Calculations on In5AsP2SO2 (Pmm2) with DFT (PBEsol) (remark: doubtful: the cell and its end members may not have kept one structure) yield an energy of mixing from In5As3SO2 and In5P3SO2 in the Pmm2 structure of 0.633 meV/atom.